{"formula": "KNa2H3Cl6", "sg": "C2/m", "xc": "DFT (r2SCAN)", "enthalpy of mixing ΔH_mix from the R-3m end members KHCl2 and NaHCl2 [meV atom⁻¹]": 3.860}